Calculated properties

| formula | case | theory | remark | relaxed carbon depth below the host's highest atom, negative above it, for the atom that stays [Å] | number of original slab bonds still broken between the remaining atoms after relaxation | post-relaxation number of new bonds between the remaining slab atoms |
|---|---|---|---|---|---|---|
| adsorbate-free monoclinic HfO2(-111) | one impact of a neutral 25 eV C atom, normal incidence, impact line 0.80 Å from an O atom 1.2 Å below the top and 1.59 Å from a Hf atom 1.2 Å below the top, slab at 0 K | r²SCAN molecular dynamics | not checked against measurements; one trajectory, not a mean | 0.3 | 1 | 0.00 |